When the neutral point defect v_Te (site 5 of 9) in Bi₅SbTe₉ [P3m1, no. 156] (45-atom supercell, elemental reference states) is calculated with r²SCAN+D3(BJ)-ATM+SOC, the energy of formation is 1.69 eV. We ran PBEsol on ordered Na₀.₅Li₀.₅NbSe₂ [P-3m1, no. 164] and found that its elastic tensor component C13 is 38.30 GPa, its elastic tensor component C33 is 113.5 GPa, its elastic tensor component C44 is 42.13 GPa, its νH is 0.231, its polycrystalline longitudinal elastic wave velocity vl is 4.779 km/s and its speed of sound (shear waves, polycrystal) is 2.827 km/s. We ran PET-MAD-S 1.6 (machine-learned potential) on the Ca-Cu-Ga compound Ca₂Cu₃Ga [P6₃/mmc, no. 194] and found that its shear modulus (VRH average) is 27.35 GPa, its Young's modulus (Voigt–Reuss–Hill average) is 71.58 GPa, its elastic tensor component C11 is 95.54 GPa, its elastic tensor component C12 is 41.96 GPa, its elastic tensor component C13 is 41.24 GPa and its elastic tensor component C33 is 125.3 GPa. When the neutral point defect v_Ti in Mg-Zr-Ti compound MgZr₃Ti₂ [P4/mmm, no. 123] (calculated in a cell of 24 atoms) is calculated with MS-B86bl, the DOS within ~0.4 eV of EF is 1.082 states/eV per atom. When the neutral point defect v_Sr (site 3 of 3) in Sr₃Ga₃N₅ (strontium gallium nitride) [P-1, no. 2] (calculated in a cell of 44 atoms) is calculated with r²SCAN+D3(BJ), the M_tot per cell is 2 μB and the largest atomic spin magnetic moment is 0.611 μB. We ran LDA+SOC on the neutral point defect v_Sb (5-fold site) in Hf₂SnSb₃ (hafnium tin antimonide) [P-4m2, no. 115] (calculated in a cell of 24 atoms) and found that its DOS within ~0.4 eV of EF is 0.407 states/eV per atom. When the (101) surface of Zr4NiP [P4/mcc] (8.1 Å film) is calculated with r2SCAN, the calculated band-gap energy is 0.00 eV. When the neutral point defect Ru_Cu (site 1 of 8) in Ru-Cu-Al compound RuCu₈Al₃ [P3m1, no. 156] (36-atom supercell, elemental reference states) is calculated with r²SCAN+SOC (remark: doubtful: it includes the strain energy of another functional's geometry), the energy of formation is 0.24 eV. We ran r2SCAN on a (100)-oriented surface of WMo₂Ge₆ (tungsten molybdenum germanide) [Fmmm, no. 69] (t_film = 9.3 Å) and found that its E_vac − EF is 4.33 eV. We ran PBEsol on a neutral Sr-on-Ca antisite in Sr3Ca2Sb3 [P63/mcm] (32-atom cell, from the pure elements) and found that its energy of formation is -0.01 eV. We ran WC on GaBiV₂O₈ (gallium bismuth vanadium oxide) [P-1, no. 2] and found that its me* is 2.05 m0. When the neutral point defect v_Hf (13-fold site) in Hf-Pd-In compound Hf₆PdIn₂ [P-62m, no. 189] (27-atom supercell, elemental reference states) is calculated with HSE06 (remark: doubtful: it includes the strain energy of another functional's geometry), the energy of formation is 2.36 eV. When a (100)-oriented surface of BeZnSn₂As₄ (beryllium zinc tin arsenide) [I-4, no. 82] (t_film = 14.3 Å) is calculated with HSE06, the calculated band-gap energy is 1.49 eV. We ran HSE06 on the neutral point defect v_Cs in CsZnAs (cesium zinc arsenide) [P-6m2, no. 187] (calculated in a cell of 36 atoms) and found that its calculated widest gap in the density of states around EF is 1.117 eV and its calculated gap between the highest occupied and lowest unoccupied levels is 0.000 eV. When Pb substituting for Al (site 2 of 3) in La2Au3AgAl4 [C222] (1 in 12) is calculated with HSE06, the DOS within ~0.4 eV of EF is 0.419 states/eV per atom. When ordered Hf₁.₅Ti₁.₅MoN₄ [P2/m, no. 10] is calculated with r2SCAN, the heat of formation is -1.54 eV/atom. We ran rMS-RPBEl on the Ta-W-Al compound Ta₆W₅Al [C2/m, no. 12] and found that its DOS within ~0.4 eV of EF is 0.661 states/eV per atom. We ran r2SCAN on the point defect Pb_Ta in ordered Ta₀.₅Nb₀.₅W₂ [P-3m1, no. 164] (1 of 6 replaced) and found that its lattice parameter a is 4.541 Å, its lattice constant c is 5.581 Å, its mean distance between the dopant and its 8 nearest neighbours is 2.844 Å and its relative change in volume per atom is 0.967 %. When a 2D form of SnPt₂O₆ (tin platinum oxide) [C2/m, no. 12] (thickness 1 layer) is calculated with rVV10, the electron affinity χ is 5.56 eV. When MoSi2-type PdTi₂ [I4/mmm, no. 139] is calculated with r²SCAN+SOC, the DOS within ~0.4 eV of EF is 0.692 states/eV per atom. When a neutral P vacancy (site 4 of 8) in GaAl7P8 [P3m1] (64-atom cell, from the pure elements) is calculated with r²SCAN+D3(BJ), the energy of formation is 4.61 eV. We ran SevenNet-0 (machine-learned potential) on MgHf₂C (magnesium hafnium carbide) [R-3m, no. 166] (remark: without LO-TO splitting) and found that its maximum zone-center phonon frequency (no LO-TO splitting) is 509 cm-1. We ran rVV10 on the neutral point defect Va_Te (site 2 of 4) in TaV₃Te₈ (tantalum vanadium telluride) [P-6m2, no. 187] (calculated in a cell of 36 atoms) and found that its DOS within ~0.4 eV of EF is 0.608 states/eV per atom, its electron spin polarization in an energy window around EF is -8.47 %, its M_tot per cell is 8.073 μB and its largest atomic spin magnetic moment is 1.015 μB. We ran vdW-DF3-opt1 on the point defect Ca_Ir in D019 Ir₃Mo (1 of 18 replaced) and found that its DOS within ~0.4 eV of EF is 0.711 states/eV per atom. When CsFO₇P₂Si [P2₁, no. 4] is calculated with HSE06, the lattice parameter a is 4.570 Å, the lattice parameter b is 8.114 Å and the lattice constant c is 9.733 Å. When the neutral point defect Cᵢ in CsCl-type InY (32-atom simulation cell, Y-rich chemical potentials) is calculated with MACE-MPA-0 (machine-learned potential), the energy of formation is 0.55 eV. We ran LAK on the (11-20) surface of Sr2SbBr [R-3m] (11.9 Å film) and found that its ionization potential is 3.80 eV. We ran N12 on the point defect Nb_Ti (next to 8 Ti and 4 Zn) in Ti-Au-Zn compound Ti₄AuZn [P4/mmm, no. 123] (1 of 16 replaced) and found that its substitution energy E_sub is 0.49 eV. We ran BLYP on the point defect S_N in Hf₄ZnSnN₂ (hafnium zinc tin nitride) [P-6m2, no. 187] (1 of 8 replaced) and found that its DOS within ~0.4 eV of EF is 0.385 states/eV per atom. We ran PET-OMat-S+D3(BJ) (machine-learned potential) on the point defect S_Br in AcBrHI [R3m, no. 160] (1 of 7 replaced) and found that its substitution energy E_sub is 1.34 eV. We ran r2SCAN on the neutral point defect In_Au in Ba₂AuInO₄ (barium gold indium oxide) [P4/mmm, no. 123] (calculated in a cell of 32 atoms) and found that its average outward breathing displacement of the defect's nearest neighbours is 0.116 Å and its maximum displacement of a host atom from its unrelaxed position is 0.116 Å. When the neutral point defect Hᵢ in BP₂Ti₆ [P-62m, no. 189] (27-atom supercell, elemental reference states) is calculated with r²SCAN+D3(BJ)-ATM, the energy of formation is -0.20 eV.